DFT results

Crystal; Symmetry; Theory; Density of states at the Fermi level with spin-orbit coupling [per eV per atom]
orthorhombic SnSc₄SiN; Cmcm, #63; DFT (r2SCAN); 0.76